DFT results

| formula | symmetry | experiment | method | calculated band gap [eV] |
|---|---|---|---|---|
| K3SrTeBr3 | P4/mmm | - | HSE06 | 3.2 |
| MoTeO6 | P21 | - | HSE06 | 3.8 |
| SnS (tin monosulfide) | Pca21 | SnS (orthorhombic, Pnma): band gap = 1.08 eV (single crystal, 300 K, indirect, optical absorption) | DD-RSH-CAM with spin-orbit coupling | 1.3 |
| LiCo15(TeO3)8F16 | P1 | - | r²SCAN+U | 0.8 |
| mercury tungsten oxide Hg3WO5 | P3m1 | - | r2SCAN | 1.5 |
| Zr-Mn-Fe-Ni compound Zr4Mn3Fe3Ni2 | C2/m | - | r2SCAN | 0.0 |
| CaBe2Al2N4 | P4/m | - | HSE06 | 4.1 |
| Mg15BAsS15 | R3m | - | r²SCANh | 3.1 |
| BaMg6Al6Ti2O20 | R-3 | - | r²SCANh | 5.1 |
| warwickite-type MgInBO4 | - | - | HSE06 | 5.1 |
| lanthanum bismuth oxide LaBiO4 | C2/c | - | HSE06 | 2.2 |
| PbCdTeO6 | P312 | - | HSE06 | 2.2 |